At the EAM (force field) level, Fe2CoPd in P4/mmm (ε_biax = -4.5% in the (001) plane) shows a strain energy per atom of 8.896 meV per atom and a half-trace of the in-plane stress tensor (compression negative) of -2.650 GPa.

According to PET-OMat-S (machine-learned potential), TiNbMo2 in Imm2 (-0.8% [100] uniaxial strain) has a strain energy per atom of 0.733 meV per atom and a uniaxial stress (tension positive) of -1.770 GPa.

At the PBEsol level, layered lithium cobalt dioxide (+4.5% [0001] uniaxial strain) shows a strain energy per atom of 9.128 meV per atom and a uniaxial stress (tension positive) of 8.675 GPa.

According to Stillinger-Weber (force field), HgZnSeTe in R3m (ε_biax = +1.2% in the (0001) plane) has a strain energy per atom of 2.190 meV per atom and a half-trace of the in-plane stress tensor (compression negative) of 1.038 GPa.

At the PBE level, rosiaite-type strontium metaantimonate (ε_biax = -2.4% in the (0001) plane) shows a strain energy per atom of 15.37 meV per atom and a half-trace of the in-plane stress tensor (compression negative) of -6.747 GPa.

At the MACE-MPA-0 (machine-learned potential) level, Co4HfZrSi4 in C2/m (+3% [100] uniaxial strain) shows a strain energy per atom of 7.541 meV per atom and a uniaxial stress (tension positive) of 5.916 GPa.

According to PET-OMAD-S (machine-learned potential), InGaSe2 in P4/mmm (+4.5% equibiaxial strain in (001), other strain components zero) has a strain energy per atom of 31.28 meV per atom and a half-trace of the in-plane stress tensor (compression negative) of 4.338 GPa.

According to MACE-MPA-0 (machine-learned potential), orthorhombic tridymite (silicon(IV) oxide) in C2221 (-1% [100] uniaxial strain) has a strain energy per atom of 0.325 meV per atom and a uniaxial stress (tension positive) of -0.659 GPa.

According to PBEsol, a two-dimensional (2D) nanosheet of InGaS2 (+1.5% in-plane biaxial strain) has a strain energy per atom of 3.292 meV per atom and an avg. in-plane σ2D (tension > 0) of 1.299 N/m.

According to CHGNet 0.3.0 (machine-learned potential), Ba2ScNbO6 in Pmm2 (ε_biax = -1.2% in the (010) plane) has a strain energy per atom of 3.384 meV per atom and a half-trace of the in-plane stress tensor (compression negative) of -3.185 GPa.

At the PET-MAD-S 1.6 (machine-learned potential) level, a two-dimensional (2D) nanosheet of SnSb2Te4 (εyy = +6%, other strain components zero, y in-plane and ⊥ shortest lattice vector) shows a strain energy per atom of 14.53 meV per atom and a 2D uniaxial stress σ (positive in tension) of 3.204 N/m.

At the PBEsol level, CdHgTe2 in R3m (uniaxially strained by -1.5% along [1-100], zero transverse strain) shows a strain energy per atom of 1.715 meV per atom and a uniaxial stress (tension positive) of -0.983 GPa.